DFT results

We ran BLYP on the (11-20) facet of Al2NP (P3m1) (film thickness 8.7 Å) and found that its computed smallest direct gap is 1.112 eV.